Calculated properties

PBEsol on HSE06 geometries gives the B-N pair (B_N–N_B) in h-BN (at the measured lattice, charge -1, spin 1/2, about C1 symmetry, nucleus: N with 2 B at 1.38 to 1.45 Å and 1 N at 1.42 Å, part of the defect, 2.61 Å from the atom with the most spin) (remark: this charge is never the stable one) an isotropic ¹⁴N hfcc of -1.39 MHz, a dipolar hyperfine coupling T of ¹⁴N (A∥ = A_iso + 2T) of 1.73 MHz, a quadrupolar coupling constant CQ for nitrogen-14 of 5.12 MHz and a net unpaired spin inside the atomic Voronoi polyhedron of 0.034 electrons. DD-PBE0 on HSE06 geometries gives the Zn-vacancy pair (Zn_Al–V_N) in AlN (charge -1, spin 1/2, about Cs symmetry, nucleus: N with 4 Al at 1.87 to 1.89 Å, 1.88 Å from the atom with the most spin) an isotropic ¹⁴N hfcc of 21.8 MHz, a dipolar hyperfine coupling T of ¹⁴N (A∥ = A_iso + 2T) of 2.21 MHz, a quadrupolar coupling constant CQ for nitrogen-14 of -0.19 MHz and a net unpaired spin inside the atomic Voronoi polyhedron of 0.048 electrons. DD-PBE0 on HSE06 geometries gives a K atom occupying a Ga lattice site (K_Ga) in GaN (charge +1, spin 3/2, about Cs symmetry, nucleus: N with 3 Ga at 1.94 to 1.96 Å and 1 K at 2.36 Å, with the most spin, mean of 3 alike) (remark: a state with opposed spins is lower; the ground state is unsure) an isotropic ¹⁴N hfcc of 9.10 MHz, a dipolar hyperfine coupling T of ¹⁴N (A∥ = A_iso + 2T) of 12.7 MHz, a quadrupolar coupling constant CQ for nitrogen-14 of 3.87 MHz and a net unpaired spin inside the atomic Voronoi polyhedron of 0.798 electrons.